First-principles data

| Formula | Space group | System | Functional | Result | experiment |
|---|---|---|---|---|---|
| alpha-Ti | P63/mmc | +1.5% biaxial strain in the (0001) plane | revPBE | DOS within ~0.2 eV of EF 1.052 states/eV per atom; average Fermi velocity 2.790 10⁵ m/s | - |
| V2C | P-3m1 | - | DFT (PBEsol) | DOS within ~0.2 eV of EF 0.526 states/eV per atom | - |
| TiCd | P4/nmm | - | DFT (PBEsol) | DOS within ~0.2 eV of EF 0.575 states/eV per atom; Drude ħω_p (rms average over x, y and z) 4.338 eV; intraband plasma frequency ωp (E ∥ ab) 4.546 eV; free-carrier plasma energy in the c direction 3.888 eV; orientationally averaged ρλ figure of merit 14.32 10⁻¹⁶ Ω m²; resistivity–mean free path product in the basal plane 12.55 10⁻¹⁶ Ω m² | - |
| ThCr2Si2-type LaCo2Si2 | - | - | r2SCAN meta-GGA | DOS within ~0.2 eV of EF 0.604 states/eV per atom | - |
| TiGa2 | I4/mmm | at the lattice parameters of TiAl2 | DFT (PBE) | DOS within ~0.2 eV of EF 0.503 states/eV per atom; average Fermi velocity 4.480 10⁵ m/s | - |
| TiAgAl2 | P3m1 | - | rev-vdW-DF2 | DOS within ~0.2 eV of EF 0.915 states/eV per atom; average Fermi velocity 2.395 10⁵ m/s | - |
| AgMo | P4/nmm | at the lattice parameters of WMo | DFT-LDA | DOS within ~0.2 eV of EF 0.742 states/eV per atom; average Fermi velocity 4.013 10⁵ m/s | - |
| hexagonal ReB2 | P63/mmc | at 4 GPa | revPBE | DOS within ~0.2 eV of EF 0.208 states/eV per atom | - |
| MgSiNi3 | Pm-3m | - | DFT-LDA | DOS within ~0.2 eV of EF 0.526 states/eV per atom; elastic constant C11 321.2 GPa; elastic constant C12 27.95 GPa; elastic constant C44 -7.00 GPa | - |
| hcp Mg | - | - | DFT (PBEsol) | DOS within ~0.2 eV of EF 0.377 states/eV per atom; average Fermi velocity 9.948 10⁵ m/s; Hill-averaged shear modulus GH 19.80 GPa; Young's modulus (Voigt–Reuss–Hill average) 50.51 GPa; elastic constant C11 64.79 GPa; elastic constant C12 26.93 GPa | shear modulus = 17 GPa (hcp), Young's modulus = 45 GPa (hexagonal), C11 = 60 GPa (hcp, single crystal), C12 = 25.7 GPa (hexagonal, single crystal, 298 K, adiabatic) |
| hcp Lu | - | ε_[0001] = -1%, uniaxial | DFT (PBE) | DOS within ~0.2 eV of EF 1.657 states/eV per atom; average Fermi velocity 3.136 10⁵ m/s; E(ε) − E(0) 0.745 meV/atom; σ (uniaxial, tension positive) -0.926 GPa | - |
| ZrTaC2 | P4/mmm | - | DFT-LDA | DOS within ~0.2 eV of EF 0.282 states/eV per atom; average Fermi velocity 7.491 10⁵ m/s | - |